Simulation summary

According to r²SCAN+rVV10+SOC, IrRhZnSi in F-43m has a volume per atom of 12.8 Å3/atom.